HfCl<sub>4</sub> over fluorinated c-In<sub>2</sub>O<sub>3</sub>(111) (bixbyite, 3.4 F_br per nm²), coverage 0.56 per nm², intact by r2SCAN+rVV10 (remark: a bond of the surface opens) => shortest bond from adsorbate Cl to surface In 2.62 Å, shortest bond from adsorbate Hf to surface O 2.17 Å, shortest bond from adsorbate Hf to surface F 1.99 Å, largest change in Hf-Cl bond length on adsorption 0.281 Å
Si<sub>2</sub>Cl<sub>6</sub>/amorphous InGaZnO<sub>4</sub> adsorption system with a bare substrate, coverage 0.86 per nm², intact by r2SCAN+rVV10 (remark: one small patch, and a learned potential made the glass; at best metastable, as a reacted form is lower in r2SCAN+rVV10) => shortest bond from adsorbate Cl to surface In 2.75 Å, shortest bond from adsorbate Cl to surface Zn 2.41 Å, shortest bond from adsorbate Si to surface O 1.68 Å, largest change in Si-Cl bond length on adsorption 0.159 Å, largest change in Si-Si bond length on adsorption 0.148 Å
TiCl<sub>4</sub>/InAs(110), clean surface, coverage 0.64 per nm², intact by r2SCAN+rVV10 => shortest bond from adsorbate Cl to surface In 2.69 Å, shortest bond from adsorbate Ti to surface As 2.49 Å, largest change in Ti-Cl bond length on adsorption 0.234 Å
SiH<sub>2</sub>Cl<sub>2</sub>/InP(110), clean surface, coverage 0.68 per nm², intact by r2SCAN+rVV10 (remark: at best metastable, as a reacted form is lower in r2SCAN+rVV10) => shortest bond from adsorbate Cl to surface In 2.67 Å, shortest bond from adsorbate Si to surface P 2.30 Å, largest change in Si-Cl bond length on adsorption 0.311 Å, largest change in Si-H bond length on adsorption -0.003 Å